DFT-PBEsol gives a neutral hafnium vacancy defect (Vac_Hf) (site 1 of 3) in Hf2TiN2O3 (Amm2) (48-atom host supercell) a computed HOMO-LUMO gap of 0.000 eV.